DFT results

Ag2ZnIn in I4/mmm by HSE06 hybrid DFT → density of states N(E) averaged over approximately EF ± 0.4 eV 0.243 states/eV per atom
Sr3Si5 in P31m, neutral silicon vacancy (3-fold site), 48-atom supercell by TASK → density of states N(E) averaged over approximately EF ± 0.4 eV 0.256 states/eV per atom
HfIr3B4 in P-3, neutral hafnium vacancy, 48-atom supercell by HSE06 hybrid DFT → density of states N(E) averaged over approximately EF ± 0.4 eV 0.136 states/eV per atom
IrPtNi2Al4 in Cm by DFT-LDA → density of states N(E) averaged over approximately EF ± 0.4 eV 0.432 states/eV per atom
HfCrAl6 in P4/mmm, neutral chromium on the hafnium site, 32-atom supercell by r2SCAN+rVV10 → density of states N(E) averaged over approximately EF ± 0.4 eV 0.348 states/eV per atom, spin polarisation of the electronic states near the Fermi level -12.47 %, net spin magnetic moment per cell 11.19 μB, largest atomic spin magnetic moment 2.818 μB
ZrTi3N4 in Pmmm by DFT-LDA → density of states N(E) averaged over approximately EF ± 0.4 eV 0.415 states/eV per atom
Sr2Ni4GeSi in P-3m1, neutral silicon on the nickel site (next to 3 Ge and 3 Ni), 32-atom supercell by DFT (PBEsol) → density of states N(E) averaged over approximately EF ± 0.4 eV 0.578 states/eV per atom
TiCoAgAl in P4mm by r2SCAN+rVV10 → density of states N(E) averaged over approximately EF ± 0.4 eV 0.835 states/eV per atom
Au3Ag3Ga in P63/m, gallium-site lead, 1 of 4 replaced by DFT-LDA → density of states N(E) averaged over approximately EF ± 0.4 eV 0.288 states/eV per atom
Y8ZnP3Te4 in R-3m, phosphorus-site selenium, 1 of 6 replaced by optB88-vdW → density of states N(E) averaged over approximately EF ± 0.4 eV 0.444 states/eV per atom
CoCuIn2 in P4/mmm by r2SCAN+rVV10 → density of states N(E) averaged over approximately EF ± 0.4 eV 0.383 states/eV per atom, largest atomic spin magnetic moment 1.148 μB
Ba2CaRuO6 in Fm-3m, calcium-site cadmium, 1 of 4 replaced by DFT (PBEsol) (remark: not the ground state) → density of states N(E) averaged over approximately EF ± 0.4 eV 0.409 states/eV per atom, spin polarisation of the electronic states near the Fermi level 60.17 %, net spin magnetic moment per cell 7.763 μB, largest atomic spin magnetic moment 1.038 μB
NiAg2Cu5 in Pmmm, Zn substituting for Cu (next to 2 Ag and 10 Cu), 1 in 20 by HSE06 hybrid DFT → density of states N(E) averaged over approximately EF ± 0.4 eV 0.255 states/eV per atom
Fe5Si3 in Im-3m, iron-site manganese (next to 8 Fe), x_Mn = 5% by MS-B86bl → density of states N(E) averaged over approximately EF ± 0.4 eV 0.357 states/eV per atom, spin polarisation of the electronic states near the Fermi level 79.37 %, net spin magnetic moment per cell 14.99 μB, largest atomic spin magnetic moment 2.762 μB
YScSb2 in R-3m by r2SCAN meta-GGA → density of states N(E) averaged over approximately EF ± 0.4 eV 0.143 states/eV per atom
BaPt2P in I41/amd, phosphorus-site sulfur, 1 of 8 replaced by r2SCAN+D3(BJ)-ATM → density of states N(E) averaged over approximately EF ± 0.4 eV 0.277 states/eV per atom
BaMg5Al2 in Immm by HSE06 hybrid DFT → density of states N(E) averaged over approximately EF ± 0.4 eV 0.362 states/eV per atom
Zn7Al in C2/m, neutral aluminum vacancy, 32-atom supercell by OFR2 → density of states N(E) averaged over approximately EF ± 0.4 eV 0.317 states/eV per atom
V2CGe in R3m by DFT-LDA → density of states N(E) averaged over approximately EF ± 0.4 eV 0.680 states/eV per atom
BaRhCu2 in R3m by r2SCAN meta-GGA → density of states N(E) averaged over approximately EF ± 0.4 eV 0.533 states/eV per atom
Hf2TaS4Se2 in P3m1, neutral S vacancy (site 2 of 4), 36-atom cell by HSE06 hybrid DFT (remark: doubtful: the average over energy may be far from the value at the Fermi level itself, and can even change the other way) → density of states N(E) averaged over approximately EF ± 0.4 eV 0.120 states/eV per atom
Hf4PtSe6Te4 in P3m1 by HSE06+D3(BJ) → density of states N(E) averaged over approximately EF ± 0.4 eV 0.131 states/eV per atom
ZrNb2N3 in R32, nitrogen-site carbon, x_C = 16.7% by HSE06 hybrid DFT → density of states N(E) averaged over approximately EF ± 0.4 eV 0.298 states/eV per atom
HfRhCoIn in I-4m2 by N12 → density of states N(E) averaged over approximately EF ± 0.4 eV 0.598 states/eV per atom, largest atomic spin magnetic moment 0.904 μB
Ca3Ga4Al2 in C2/m, neutral oxygen interstitial, 27-atom supercell by DFT (PBEsol) → density of states N(E) averaged over approximately EF ± 0.4 eV 0.320 states/eV per atom
Ti2RuB2 in P4/mbm by MS0 → density of states N(E) averaged over approximately EF ± 0.4 eV 0.217 states/eV per atom
Co4Pt5Cu in P4/mmm, cobalt-site iron (site 2 of 2), x_Fe = 25% by DFT-LDA → density of states N(E) averaged over approximately EF ± 0.4 eV 1.115 states/eV per atom, spin polarisation of the electronic states near the Fermi level -41.27 %, net spin magnetic moment per cell 9.957 μB, largest atomic spin magnetic moment 2.784 μB
Zr2InN in P63/mmc, W substituting for Zr, 1 in 16 by r2SCAN meta-GGA → density of states N(E) averaged over approximately EF ± 0.4 eV 0.404 states/eV per atom
Nb5Ni4P4 in P-1, phosphorus-site arsenic, 1 of 8 replaced by r2SCAN+rVV10 → density of states N(E) averaged over approximately EF ± 0.4 eV 0.465 states/eV per atom
CaRuBi2O8 in P2/m, neutral bismuth vacancy, 24-atom supercell by HSE06 hybrid DFT → density of states N(E) averaged over approximately EF ± 0.4 eV 0.172 states/eV per atom
PtAgF6 in P-31c, neutral platinum vacancy, 48-atom supercell by r2SCAN meta-GGA → density of states N(E) averaged over approximately EF ± 0.4 eV 0.434 states/eV per atom
CaIrPtSi2 in P4/nmm, neutral Ca vacancy, 30-atom cell by DFT (PBEsol) → density of states N(E) averaged over approximately EF ± 0.4 eV 0.387 states/eV per atom